Calculated properties

Cr3Pt13 (space group Amm2, no. 38), with the lattice vectors of Cr3Ir13 by PBEsol (remark: doubtful) -> largest spin moment on one atom 2.095 μB
ZnMn2CrO6 (space group R3), -0.75% biaxial strain in the (0001) plane by PBEsol -> largest spin moment on one atom 3.116 μB, energy relative to the unstrained cell 1.147 meV/atom, mean in-plane stress, positive in tension -2.327 GPa
manganese tribromide (space group R-3, no. 148), ↑↓↑↓ spin stacking of (0001) planes by vdW-DF-cx -> largest spin moment on one atom 3.856 μB
VNb2WSe8 (space group Pmm2, no. 25) by HSE06+D3(BJ) -> largest spin moment on one atom 1.606 μB